Calculated properties

Q: What does rev-vdW-DF2 give for trigonal PdBrF [P3m1, no. 156]?
A: The total magnetic moment per atom is 0.0 μ_B/atom.